DFT results

compound & space group & system & theory & κ$_{ph}$ ∥ a [W m-1 K-1] & κ$_L$,b [W m-1 K-1] & κ$_L$ along c [W m-1 K-1] \\
\hline
SrTiTeO6 & P-31c & at 600 K & DFT (r2SCAN) & 3.5 & 3.5 & 2.0 \\